Calculations on the (1 0 0) A15 Mo3Ga surface [#223] (top layer a half-occupied layer of Mo, then Mo2Ga) with DFT (r2SCAN) yield a WF of 4.33 eV.
Calculations on the (131) surface of Ti5TaC6 [C2/m] (ending in Ti5TaC6 over Ti5TaC6) with DFT (r2SCAN) yield a WF of 4.17 eV.
Calculations on the (0 0 1) tetragonal LaB2C2 surface [#127] (top layer La, then B2C2) with DFT (r2SCAN) yield a WF of 3.38 eV.
Calculations on the (0 0 1) orthorhombic Eu-Pd-Ga compound EuPdGa3 surface [#63] (top layer 2 Ga, then EuPdGa) with DFT (r2SCAN) yield a WF of 4.19 eV.
Calculations on the (0001) hexagonal Th-Rh-Ga compound ThRhGa surface [#189] (top layer Rh2Ga3, then Th3Rh) with DFT (r2SCAN) yield a WF of 4.29 eV.
Calculations on the (110) surface of HfZr3N4 [Pm-3m] (ending in half a plane of Zr2N2 over HfZrN2) with DFT (r2SCAN) yield a WF of 2.44 eV.
With DFT (r2SCAN), we obtain for the (1 0 1) tetragonal LaCoAsN surface [#129] (top layer AsN, then Co) a WF of 4.56 eV.
With DFT (r2SCAN), we obtain for the (100) surface of cubic Laves phase SrPd2 [Fd-3m] (ending in half a plane of Pd over Sr) a WF of 3.13 eV.
With DFT (r2SCAN), we obtain for the (1 1 0) cubic titanium gold hydride Ti3AuH3 surface [#223] (top layer a half-occupied layer of Au, then TiH) a WF of 4.05 eV.
Calculations on the (0 0 1) tetragonal ZrGeSb surface [#129] (top layer Sb, then Zr) with DFT (r2SCAN) yield a WF of 4.92 eV.
Calculations on the (001) surface of SrRhPt [Imma] (ending in half a plane of Pt over Sr) with DFT (r2SCAN) yield a WF of 3.32 eV.
Calculations on the (1 0 0) θ-copper dialuminide surface [#140] (top layer a half-occupied layer of Al, then Al) with DFT (r2SCAN) yield a WF of 4.23 eV.
With r2SCAN+rVV10, we obtain for the (1 0 1) tetragonal strontium bismuth oxide Sr10Bi4O3 surface [#139] (top layer a half-occupied layer of SrO, then Sr, SrO and Sr) a WF of 2.79 eV.
With DFT (r2SCAN), we obtain for the (0 1 0) orthorhombic Pd-In compound Pd5In3 surface [#55] (top layer Pd, then In) a WF of 4.35 eV.
With DFT (r2SCAN), we obtain for the (10-11) rhombohedral Zr-Pd compound Zr3Pd4 surface [#148] (top layer Zr, then Pd) a WF of 3.87 eV.
Calculations on the (1 1 0) orthorhombic Sr-Pb compound SrPb surface [#63] (top layer Sr, then Pb) with DFT (r2SCAN) yield a WF of 2.05 eV.